First-principles data

With r2SCAN+U and PBEsol+U, we obtain for Sr₆Co₃FeO₁₂ (#5) a high-frequency dielectric constant of 5.50, a phonon contribution to the static permittivity of 12.0, a refractive index of 2.35, a linear birefringence of 0.447, a sub-gap reflectivity R of 0.162 and an electronic polarisability of 41.1 Å³ per formula unit.
Calculations on Ba₄Hf₃S₁₀ (#139) with HSE06 yield a high-frequency dielectric constant of 6.52, a refractive index of 2.55, a linear birefringence of 0.071, a sub-gap reflectivity R of 0.191 and an electronic polarisability of 67.5 Å³ per formula unit.
With r2SCAN and r2SCAN+rVV10, we obtain for GaSeS (P1) a high-frequency dielectric constant of 6.93, a phonon contribution to the static permittivity of 3.50, a refractive index of 2.63, a linear birefringence of 0.620, a sub-gap reflectivity R of 0.202 and an electronic polarisability of 11.1 Å³ per formula unit.
Calculations on CoAuSe2 (R-3m) with HSE06 yield a high-frequency dielectric constant of 11.2, a refractive index of 3.34, a linear birefringence of 0.032, a sub-gap reflectivity R of 0.291 and an electronic polarisability of 14.5 Å³ per formula unit.
Calculations on La₂Bi₄O₉ (#5) with r2SCAN yield a high-frequency dielectric constant of 5.50, a phonon contribution to the static permittivity of 34.4, a refractive index of 2.35, a linear birefringence of 0.091, a sub-gap reflectivity R of 0.162 and an electronic polarisability of 36.3 Å³ per formula unit.
Calculations on Au3SbS3 (R3c) with HSE06 yield a high-frequency dielectric constant of 8.85, a refractive index of 2.97, a linear birefringence of 0.019, a sub-gap reflectivity R of 0.247 and an electronic polarisability of 27.7 Å³ per formula unit.
Calculations on Ba₂CaGa₂P₄ (#12) with r2SCAN and r2SCAN+rVV10 yield a high-frequency dielectric constant of 9.45, a phonon contribution to the static permittivity of 9.49, a refractive index of 3.07, a linear birefringence of 0.309, a sub-gap reflectivity R of 0.259 and an electronic polarisability of 39.2 Å³ per formula unit.
Calculations on vaterite-type yttrium borate (#15) with r2SCAN yield a high-frequency dielectric constant of 3.35, a phonon contribution to the static permittivity of 8.13, a refractive index of 1.83, a linear birefringence of 0.016, a sub-gap reflectivity R of 0.086 and an electronic polarisability of 5.71 Å³ per formula unit.
Experimentally, Gd2GeO5 (P21/c) has a refractive index of 1.941. With r2SCAN and HSE06, we obtain for Gd₂GeO₅ (#62) a high-frequency dielectric constant of 3.66, a phonon contribution to the static permittivity of 10.6, a refractive index of 1.91, a linear birefringence of 0.034, a sub-gap reflectivity R of 0.098 and an electronic polarisability of 12.2 Å³ per formula unit.
Calculations on AgPdF6 (Cc) with r2SCAN and HSE06 yield a high-frequency dielectric constant of 3.66, a phonon contribution to the static permittivity of 6.03, a refractive index of 1.91, a linear birefringence of 0.116, a sub-gap reflectivity R of 0.098 and an electronic polarisability of 11.8 Å³ per formula unit.
With r2SCAN+U and HSE06, we obtain for Co₂(SO₄)₃ (cobalt(III) sulfate) (#167) (remark: has imaginary modes) a high-frequency dielectric constant of 3.84, a refractive index of 1.96, a linear birefringence of 0.108, a sub-gap reflectivity R of 0.105, an electronic polarisability of 25.3 Å³ per formula unit and a maximum polar LO phonon wavenumber of 1293 cm⁻¹.
With r2SCAN, we obtain for CaY2Ge4O12 (Cmme) a high-frequency dielectric constant of 3.29, a phonon contribution to the static permittivity of 8.91, a refractive index of 1.81, a linear birefringence of 0.014, a sub-gap reflectivity R of 0.084 and an electronic polarisability of 26.3 Å³ per formula unit.
Calculations on RbAg₂FeV₂O₈ (#147) with HSE06 yield a high-frequency dielectric constant of 4.38, a refractive index of 2.09, a linear birefringence of 0.037, a sub-gap reflectivity R of 0.125 and an electronic polarisability of 24.3 Å³ per formula unit.
With HSE06, we obtain for Pb₂CoWO₆ (lead cobalt tungstate) (#12) a high-frequency dielectric constant of 6.00, a refractive index of 2.45, a linear birefringence of 0.066, a sub-gap reflectivity R of 0.177 and an electronic polarisability of 19.1 Å³ per formula unit.
With r2SCAN+U and HSE06, we obtain for MgMoF₅ (#15) (remark: has imaginary modes) a high-frequency dielectric constant of 2.22, a refractive index of 1.49, a linear birefringence of 0.022, a sub-gap reflectivity R of 0.039, an electronic polarisability of 6.52 Å³ per formula unit and a maximum polar LO phonon wavenumber of 709 cm⁻¹.
With r2SCAN, we obtain for beta-PrZnPO (R-3m) a high-frequency dielectric constant of 7.88, a phonon contribution to the static permittivity of 10.1, a refractive index of 2.81, a linear birefringence of 0.184, a sub-gap reflectivity R of 0.225 and an electronic polarisability of 12.1 Å³ per formula unit.
With HSE06, we obtain for Ca₆Si₂O (#225) a high-frequency dielectric constant of 13.6, a refractive index of 3.69, a linear birefringence of 0.000, a sub-gap reflectivity R of 0.329 and an electronic polarisability of 41.8 Å³ per formula unit.
Calculations on Sr₃MoO₆ (#12) with r2SCAN yield a high-frequency dielectric constant of 4.22, a refractive index of 2.05, a linear birefringence of 0.028, a sub-gap reflectivity R of 0.119, an electronic polarisability of 18.3 Å³ per formula unit and a maximum polar LO phonon wavenumber of 725 cm⁻¹.
Calculations on Ag₂Mg₂TeO₆ (#12) with HSE06 yield a high-frequency dielectric constant of 3.41, a refractive index of 1.85, a linear birefringence of 0.069, a sub-gap reflectivity R of 0.088 and an electronic polarisability of 16.1 Å³ per formula unit.
Calculations on Ag3InAl2Se6 (I-4) with HSE06 yield a high-frequency dielectric constant of 6.24, a refractive index of 2.50, a linear birefringence of 0.036, a sub-gap reflectivity R of 0.183 and an electronic polarisability of 46.2 Å³ per formula unit.
Calculations on SrScPO (#26) with r2SCAN yield a high-frequency dielectric constant of 5.49, a phonon contribution to the static permittivity of 5.46, a refractive index of 2.34, a linear birefringence of 0.313, a sub-gap reflectivity R of 0.161 and an electronic polarisability of 13.6 Å³ per formula unit.
Calculations on Ti₃SnO₈ (#3) with HSE06 yield a high-frequency dielectric constant of 5.32, a refractive index of 2.31, a linear birefringence of 0.138, a sub-gap reflectivity R of 0.156 and an electronic polarisability of 18.0 Å³ per formula unit.
Calculations on Y₂Cr₂O₇ (#88) with r2SCAN+U and HSE06 yield a high-frequency dielectric constant of 5.89, a phonon contribution to the static permittivity of 37.4, a refractive index of 2.43, a linear birefringence of 0.005, a sub-gap reflectivity R of 0.173 and an electronic polarisability of 18.2 Å³ per formula unit.
Calculations on MgMnTi2O6 (R3) with HSE06 yield a high-frequency dielectric constant of 4.62, a refractive index of 2.15, a linear birefringence of 0.206, a sub-gap reflectivity R of 0.133 and an electronic polarisability of 13.8 Å³ per formula unit.